Task: estimate the r2SCAN+rVV10 result for an isolated Co adatom on fully H-terminated diamond(111), one H per top C atom (remark: it has partly or wholly broken a bond of the surface).
Answer: nearest-neighbor H distance at the lowest-energy site 1.49 Å, height above the topmost atom of the clean surface at the most stable adsorption site 0.68 Å, Bader charge at the lowest-energy site 0.51 e and abs(ms) of the adatom from Hirshfeld partitioning, lowest-energy adsorption site 1.21 Bohr magnetons